Simulation summary

At the GGA-PBE level, Hf5CuSn3 (P63/mcm) (+2% biaxial strain in the (0001) plane, other dimensions held) shows an average DOS within approximately ±0.4 eV of the Fermi level of 0.718 states/eV per atom.
At the LAK level, NaLiTi4O8 (#216) shows an average DOS within approximately ±0.4 eV of the Fermi level of 0.337 states/eV per atom.
According to GGA-PBE, As2TaOsO8 (#82) (keeping the Sb2TaOsO8 lattice) has an average DOS within approximately ±0.4 eV of the Fermi level of 0.249 states/eV per atom, a near-EF spin polarization of -16.37 % and a max. atomic spin moment ms of 0.511 Bohr magnetons.
At the r²SCAN level, Ti6GaAl5 (#12) shows an average DOS within approximately ±0.4 eV of the Fermi level of 0.763 states/eV per atom.
According to r²SCAN, ZrCoAs (#131) has an average DOS within approximately ±0.4 eV of the Fermi level of 0.674 states/eV per atom and an energy relative to the ordered F-43m structure of 503.1 meV atom⁻¹.
At the LDA level, Ti3VSi8 (#38) (biaxial ε∥ = -2.4%, (001) plane) shows an average DOS within approximately ±0.4 eV of the Fermi level of 0.355 states/eV per atom, a strain energy per atom of 20.16 meV atom⁻¹ and an average in-plane stress (tensile positive) of -10.46 GPa.
According to GGA-PBEsol, Ru2PtNi9 (P4/mmm) has an average DOS within approximately ±0.4 eV of the Fermi level of 1.525 states/eV per atom, a near-EF spin polarization of -29.29 % and a max. atomic spin moment ms of 1.028 Bohr magnetons.
According to GGA-PBE, TiNb2MoCo8 (#115) has an average DOS within approximately ±0.4 eV of the Fermi level of 1.577 states/eV per atom, a near-EF spin polarization of -13.07 % and a max. atomic spin moment ms of 0.549 Bohr magnetons.